Within r2SCAN+rVV10, a (10-10)-oriented Si<sub>2</sub>N<sub>3</sub>H surface (P6<sub>3</sub>/m) is found to have a surface energy of 2.1 J/m2. Nb<sub>4</sub>Mn<sub>4</sub>Fe<sub>9</sub>Os<sub>3</sub>Ge<sub>4</sub> (R3) was studied in r2SCAN, where its r²SCAN-calculated μ_0M_s equals 1.15 T. The (11-1) surface of LiGaI4 (P21/c) was studied in r2SCAN+rVV10, where its surface energy equals 0.2 J/m2. Ru<sub>2</sub>P<sub>2</sub>S (C2/m) was studied in r2SCAN+rVV10, where its density equals 6.69 g cm⁻³, its ΔE vs. competing phases equals 268 meV atom⁻¹, its atomisation energy per atom equals 5.18 eV/atom and its total DOS at the Fermi energy equals 0.46 per eV per atom. The (02-21) surface of Hf2Nb2Mn6GaAl (R3m) was studied in r2SCAN, where its surface energy equals 2.2 J/m2. Within r2SCAN, CaBi<sub>2</sub>O<sub>6</sub> (P4<sub>2</sub>/mnm) is found to have a density of 7.24 g cm⁻³, a ΔE vs. competing phases of 55 meV atom⁻¹ and an atomisation energy per atom of 4.08 eV/atom. Within HSE06, ScAlO3 (R3c) is found to have a calculated energy band gap of 6.7 eV. Within HSE06, Cs2AgBi (Cmcm) is found to have a calculated E<sub>g</sub> (direct) of 1.46 eV and a calculated band gap with SOC of 1.16 eV.